1. tetragonal KBe4As3 (P4/mmm): DFT (PBEsol) hole mass (harmonic mean over directions) 0.251 m_e, shear modulus (Hill average) 30.26 GPa, Young's modulus (Hill average) 75.06 GPa, elastic constant C11 142.1 GPa, elastic constant C12 5.54 GPa
2. cubic V6SnPb (Pm-3): r2SCAN meta-GGA formation energy 0.03 eV/atom
3. CdHgZn2S4 (Ama2): r2SCAN meta-GGA hole mass (harmonic mean over directions) 0.352 m_e, energy relative to the I-4 order 15.09 meV/atom
4. Co6PtNi (C2/m), -2.4% uniaxial strain along [100]: DFT (PBEsol) magnetic moment 1.38 μB/atom